First-principles data

Formula  Symmetry  Case  Theory  Remark  Result
SrZr4(AsO4)6  R-3  -  r²SCAN  -  per-axis rms displacement of Sr atoms from equilibrium at 298 K 0.168 Å; per-axis rms displacement of Zr atoms from equilibrium at 298 K 0.077 Å; per-axis rms displacement of As atoms from equilibrium at 298 K 0.083 Å; per-axis rms displacement of O atoms from equilibrium at 298 K 0.130 Å
Sr2CuRhO5  Cmc21  -  r²SCAN  -  per-axis rms displacement of Sr atoms from equilibrium at 0 K 0.039 Å; per-axis rms displacement of Cu atoms from equilibrium at 0 K 0.048 Å; per-axis rms displacement of Rh atoms from equilibrium at 0 K 0.032 Å; per-axis rms displacement of O atoms from equilibrium at 0 K 0.057 Å
rhombohedral strontium uranate  -  p-type carriers  r²SCAN + spin-orbit coupling  -  maximum PF/τ at room temperature 28 ×10¹⁰ W/(m K² s); maximum PF/τ at 600 K 40 ×10¹⁰ W/(m K² s); maximum PF/τ at 900 K 44 ×10¹⁰ W/(m K² s)
SrZn2WN4  I-42m  electrons  HSE06 + spin-orbit coupling  -  thermoelectric power at room temperature and a carrier density of 1e+18 cm⁻³ -474 μV K⁻¹; thermoelectric power at room temperature and a carrier density of 1e+19 cm⁻³ -281 μV K⁻¹; thermoelectric power at room temperature and a carrier density of 1e+20 cm⁻³ -125 μV K⁻¹; thermoelectric power at room temperature and a carrier density of 1e+21 cm⁻³ -43 μV K⁻¹
kukharenkoite-(La) (Ba2LaC3O9F)  -  -  r²SCAN  -  frequency of the strongest IR mode 1424 cm^-1; absolute infrared intensity of the most intense band 3317 km/mol; total integrated IR intensity 11494 km/mol; maximum polar-mode LO frequency ωLO 1552 cm^-1
WTiZn2O6  R3  -  r²SCAN+U  has imaginary modes  minimum phonon frequency (negative if imaginary) -179 cm^-1; ω_max 736 cm^-1; highest long-wavelength LO phonon frequency ωLO 736 cm^-1
Ca3SeS2  P-3m1  at 600 K  r²SCAN  -  median phonon mean free path for heat conduction 12 nm; median group speed of heat-conducting phonon modes 2.7 km s⁻¹; median τph (heat carriers) 4.5 ps
Pt2La2O7  Fd-3m  -  r²SCAN + spin-orbit coupling  The undoped crystal's own electrons and holes change the coefficient by 10 μV/K or more up to 10¹⁹ per cm³ at 900 K, and the second set's often at heavier doping and lower temperature too. Those values, of which some even have their sign reversed, hang on the gap, and on giving electrons and holes the same relaxation time. r2SCAN usually makes a gap too narrow. HSE06 gives these bands a gap of 2.43 eV; The holes are so heavy that they may hop rather than move in bands, which the calculation assumes  ni at 600 K 9.1e+15 per cm³; ni at 900 K 6.4e+17 per cm³
Al2ZnTeSe3  P1  -  r²SCAN and r²SCAN+rVV10  -  static εr 8.7
NH4GaF4 (ammonium tetrafluorogallate)  I4/mcm  p-type carriers  r²SCAN + spin-orbit coupling  The holes are so heavy that they may hop rather than move in bands, which the calculation assumes  thermoelectric power at 600 K and a carrier density of 1e+18 cm⁻³ 877 μV K⁻¹; thermoelectric power at 600 K and a carrier density of 1e+19 cm⁻³ 679 μV K⁻¹; thermoelectric power at 600 K and a carrier density of 1e+20 cm⁻³ 481 μV K⁻¹; thermoelectric power at 600 K and a carrier density of 1e+21 cm⁻³ 283 μV K⁻¹
K2CuCl3  Pnma  -  r²SCAN+rVV10  -  distance to the convex hull 0.0 meV per atom; cohesive energy 3.39 eV atom⁻¹; volumetric mass density 2.75 g/cm³
Sc5SiS4  I4/m  -  r²SCAN  -  a-axis plasma energy 4.5 eV; plasma energy along the c axis 5.3 eV
Ba2Si3O8  P21/c  -  r²SCAN  -  αe 3.29; electron polaron binding energy Ep 155 meV; electron polaron mass 0.96 m₀; mean LO phonon frequency ωLO 45 meV
Ba6Te2Se3S  C2/m  electron carriers  HSE06 + spin-orbit coupling  -  thermoelectric power at room temperature and a carrier density of 1e+18 cm⁻³ -491 μV K⁻¹; thermoelectric power at room temperature and a carrier density of 1e+19 cm⁻³ -296 μV K⁻¹; thermoelectric power at room temperature and a carrier density of 1e+20 cm⁻³ -123 μV K⁻¹; thermoelectric power at room temperature and a carrier density of 1e+21 cm⁻³ -30 μV K⁻¹
Tb2O2S (terbium oxysulfide)  P-3m1  for T = 300 K  r²SCAN  -  50% thermal conductivity accumulation frequency at 100 nm grain size 92 cm^-1; 90% thermal conductivity accumulation frequency at 100 nm grain size 183 cm^-1
AlMg2AgTe4  I-42m  p-type carriers  HSE06 + spin-orbit coupling  -  thermoelectric power at 900 K and a carrier density of 1e+18 cm⁻³ 679 μV K⁻¹; thermoelectric power at 900 K and a carrier density of 1e+19 cm⁻³ 481 μV K⁻¹; thermoelectric power at 900 K and a carrier density of 1e+20 cm⁻³ 288 μV K⁻¹; thermoelectric power at 900 K and a carrier density of 1e+21 cm⁻³ 118 μV K⁻¹